- Pb2SeS, sheet: GGA-PBEsol mean distance to the nearest neighbour 2.732 Å, height between the outermost atoms 2.854 Å, lattice constant a 6.018 Å, lattice constant b 6.019 Å, mean distance from Se to its 5 nearest neighbours 2.969 Å, mean distance from S to its 5 nearest neighbours 2.941 Å
- Cu3Sn (P6_3/mmc), (0001) slab, t_film = 10.8 Å: GGA-PBE mean distance to the nearest neighbour 2.641 Å, distance between the film's outermost nuclei 9.167 Å, shortest distance between two atoms 2.585 Å